First-principles data

| formula | symmetry | case | theory | mean outward shift of the defect site's first shell of neighbours [Å] | largest shift of a host atom [Å] |
|---|---|---|---|---|---|
| LaYNiCu | Amm2 | neutral nickel antisite on the copper site, 24-atom cell | r2SCAN | -0.030 | 0.071 |
| Mn2ZnO6 | P-31m | neutral O vacancy, 27-atom cell | r2SCAN | 0.275 | 0.312 |
| ordered Sc0.5In0.375Al0.125N | R3m | neutral indium monovacancy (site 1 of 3), 48-atom cell | r2SCAN | 0.138 | 0.168 |
| Co6BSi2 | P-62m | neutral silicon monovacancy, 27-atom cell | r2SCAN | -0.048 | 0.138 |
| LaY3O6 | R3 | neutral oxygen monovacancy (site 2 of 2), 30-atom cell | r2SCAN | 0.072 | 0.132 |
| Nb14FePt | P4/mmm | neutral niobium monovacancy (site 2 of 5), 32-atom cell | r2SCAN | -0.111 | 0.114 |
| SrLa2Bi9 | P4/mmm | neutral bismuth monovacancy (site 3 of 4), 24-atom cell | r2SCAN | -0.102 | 0.296 |
| In3Al3P2Sb4 | P1 | neutral P vacancy (next to 2 Al and 2 In), 24-atom cell | r2SCAN | -0.477 | 2.362 |
| TiNbZn4 | F-43m | neutral titanium antisite on the zinc site, 24-atom cell | r2SCAN | 0.047 | 0.055 |
| A15 Zr3Au | - | neutral gold antisite on the zirconium site, 32-atom cell | r2SCAN | -0.012 | 0.059 |
| Ti10ZnSb5 | C2 | neutral antimony monovacancy (next to 10 Ti), 32-atom cell | r2SCAN | -0.137 | 0.441 |
| CaLa2In | P4/mmm | neutral La-on-In antisite, 32-atom cell | r2SCAN | 0.058 | 0.100 |